## Mn8N(101) surface (space group I4/mmm), top layer 3 Mn, then Mn
r²SCAN results
work function φ: 4.31 eV

## Fe6GaSi(101) surface (space group P4/mmm), top layer a half layer of Fe, then 2 Fe and GaSi
r²SCAN results
work function φ: 3.88 eV

## LaTi2Ir2(101) surface (space group I4/mmm), top layer La, then Ti
r²SCAN results
work function φ: 2.55 eV

## pyrite-type SiP2(111) surface (space group Pa-3), top layer 3 P, then 3 P
r²SCAN results
work function φ: 5.70 eV

## T′-La2PdO4(001) surface (space group I4/mmm), top layer a half layer of PdO2, then La
r²SCAN results
work function φ: 5.11 eV

## Cu2Si(001) surface (space group Immm), top layer a half layer of Si, then Cu
r²SCAN results
work function φ: 4.85 eV

## DyCu4Au(111) surface (space group F-43m), top layer 3 Cu, then Au
r²SCAN results
work function φ: 4.25 eV

## CaCrOTe2(001) surface (space group C2/m), top layer a half layer of Te, then Ca
r²SCAN results
work function φ: 3.63 eV

## SrPd2Bi2(100) surface (space group P21/m), top layer Bi, then SrPdBi
r2SCAN+rVV10 results
work function φ: 3.97 eV

## Ca3Ru2O7(001) surface (space group Cmc21), top layer 2 O, then 2 Ca
r²SCAN results
work function φ: 4.06 eV

## YPd2Si2 (space group I4/mmm), (001) surface, ending in half a plane of Y over Si
r²SCAN results
work function φ: 2.89 eV

## ZrTa2C3(011) surface (space group Immm), top layer a half layer of Zr, then C
r²SCAN results
work function φ: 2.12 eV